[r²SCAN on r²SCAN+rVV10 geometries] vitreous GeO2, reaction Ge-O + HCl → Ge-Cl + H-O of one molecule with one Ge-O bond, 3 typical bonds, averaged (remark: the same calculation in r2SCAN+rVV10 missed its lab check on reaction energies; a learned potential made the glass; at some sites the attacked bond doesn't fully break): energy of reaction from the separated gas molecule and glass, negative when energetically favored = 0.67 eV
[RPBE//rev-vdW-DF2] HCOOH* dissociation into HCO* and OH* on Mo(110) with 2.9 preadsorbed (CH3)3CN per nm², 1.75 nm² of surface per periodic cell (remark: not checked against measurements): surface reaction energy ΔE, each adsorbate in its own cell = -1.42 eV
[RPBE//rev-vdW-DF2] SiF4* ⟶ SiF3* + F* on a 5.1 nm⁻² Cl-precovered, Si-terminated IrSi(011) surface (b < a < c), 1.57 nm² of surface per periodic cell (remark: not checked against measurements): surface reaction energy ΔE, each adsorbate in its own cell = 0.98 eV
[RPBE//rev-vdW-DF2] reaction Ir(cod)(Cp)* + O* → Ir(Cp)* + cyclo[CH(O)CH2CH2CHCHCH2CH2CH]* on Ir(211), cod: 1,5-cyclooctadiene (remark: this method puts whole depositions too far uphill; an adsorbate's ring lies on the surface, and has nearly left its metal): surface reaction energy ΔE, each adsorbate in its own cell = -0.75 eV
[RPBE//rev-vdW-DF2] the reaction Si3H8* → SiH3SiH2SiH2* + H* on Ru/Si-terminated CsCl-type RuSi(110) precovered with 2.1 tmm per nm², 0.97 nm² cell, tmm: trimethylenemethane (remark: not checked against measurements; an adsorbate has partly split; it may split as it lands; the surface itself rearranges): surface reaction energy ΔE, each adsorbate in its own cell = -0.24 eV
[RPBE//rev-vdW-DF2] H transfer to the surface (SiH2I2* → SiHI2* + H*) on the Si-terminated (112) slab of tetragonal MoSi2 with a preadsorbed Br layer of 6.5 atoms nm⁻², 1.24 nm² of surface per periodic cell (remark: not checked against measurements; the surface itself rearranges; the layer rearranges into a higher form than its reference, and a lower one may exist; the layer has a lower arrangement that the search missed): surface reaction energy ΔE, each adsorbate in its own cell = 1.07 eV
[r²SCAN+rVV10//rev-vdW-DF2] the reaction AlH(N(CH3)3)* → Al(N(CH3)3)* + H* on Al-terminated D023-ZrAl3(110) (remark: this method puts whole depositions too far uphill): surface reaction energy ΔE, each adsorbate in its own cell = -0.02 eV
[optB88-vdW//rev-vdW-DF2] reaction NiCp(NO)* → Ni(Cp)* + NO* on Al-terminated NiAl(100) (remark: this method puts whole depositions too far uphill; an adsorbate's ring lies on the surface, and has nearly left its metal): surface reaction energy ΔE, each adsorbate in its own cell = -1.60 eV
[RPBE//rev-vdW-DF2] Al(N(CH3)2)2* + RuF5* → Al(N(CH3)2)2F* + RuF4* on the Al/Ru-terminated RuAl(110) surface (remark: this method puts whole depositions too far uphill): surface reaction energy ΔE, each adsorbate in its own cell = -2.14 eV
[RPBE//rev-vdW-DF2] reaction TaH(NH3)Cp2* → TaHCp2* + NH3* on N-terminated ε-TaN(10-11) (remark: this method puts whole depositions too far uphill; an adsorbate's ring lies on the surface, and has nearly left its metal): surface reaction energy ΔE, each adsorbate in its own cell = -1.45 eV
[r²SCAN+rVV10//rev-vdW-DF2] MoCl4(a) → MoCl3(a) + Cl(a) on the Si-terminated (110) face of Mo5Si3 (remark: this method puts whole depositions too far uphill; a bond is so stretched that an adsorbate may be little more than its pieces): surface reaction energy ΔE, each adsorbate in its own cell = -1.41 eV
[rev-vdW-DF2] the reaction TiCp2* + H* → Ti(Cp)* + CpH* on Si/Ti-terminated Ti5Si3(0001) (remark: this method puts whole depositions too far uphill; the program warned about an electronic state): surface reaction energy ΔE, each adsorbate in its own cell = 1.16 eV